{"compound": "ordered Hf0.5Zr2.5N4", "space_group": "No. 82", "method": "DFT-PBEsol", "remark": "doubtful", "direction-averaged hole mass mh (harmonic mean) [m₀]": 1.272}
{"compound": "ordered MoS0.5Se1.5", "space_group": "No. 156", "system": "neutral vacancy on the Mo sublattice (V_Mo) (next to 3 S and 3 Se), relative to the pure elements, supercell of 24 atoms", "method": "DFT (LDA)", "remark": "doubtful: it includes the strain energy of another functional's geometry", "ΔEf [eV]": 5.91}
{"compound": "indium gallium aluminum antimonide (InGaAl2Sb4)", "space_group": "No. 121", "method": "DFT-PBE", "Vickers hardness HV from an empirical formula [GPa]": 4.025, "longitudinal sound velocity vl (polycrystalline) [km/s]": 4.120, "transverse wave speed cT in a polycrystalline solid [km/s]": 2.356, "θD from elastic constants [K]": 247.1}
{"compound": "zirconium molybdenum nitride (ZrMo2N3)", "space_group": "No. 182", "system": "(10-10) face, 13.0 Å slab", "method": "DFT (LDA)", "average nearest-neighbor distance ⟨dNN⟩ [Å]": 2.125, "extent of the slab's atomic coordinates along the surface normal [Å]": 11.67, "minimum interatomic distance [Å]": 2.032}